When SrInSn4 (C2/m) is calculated with HSE06, the density of states within about 0.4 eV of the Fermi energy is 0.356 states/eV per atom.
We ran PET-MAD-S 1.6 (machine-learned potential) on Ta2GaC (R3m) and found that its stiffness matrix element C44 is 116.2 GPa, its Hill-averaged Poisson ratio is 0.258, its polycrystalline longitudinal sound velocity is 4.806 km/s, its aggregate shear-wave velocity VS is 2.746 km/s and its ΘD (elastic) is 376.1 K.
When LaWF6 (Fm-3m) is calculated with PBEsol (remark: without LO-TO splitting), the highest optical phonon frequency at Γ is 551 cm-1.
When Mg2HfZn3 (P4/mmm) is calculated with HSE06, the formation enthalpy is -0.11 eV/atom.
We ran PBEsol on AuCdCs₂I (No. 129) (at 4 GPa) (remark: without LO-TO splitting) and found that its highest optical phonon frequency at Γ is 132 cm-1.
We ran HSE06+D3(BJ) on BiGaO₃ (No. 148) and found that its formation enthalpy is -1.53 eV/atom.
When AgGaO₈Se₂ (No. 12) is calculated with PBEsol (remark: doubtful), the static dielectric constant κ is 10.1.
We ran MACE-MPA-0 (machine-learned potential) on Nb5Ru3 (P4/mmm) (remark: doubtful: the cell is unstable against strain in DFT) and found that its stiffness matrix element C44 is 48.89 GPa, its Hill-averaged Poisson ratio is 0.407, its polycrystalline longitudinal sound velocity is 5.337 km/s, its aggregate shear-wave velocity VS is 2.117 km/s and its ΘD (elastic) is 280.7 K.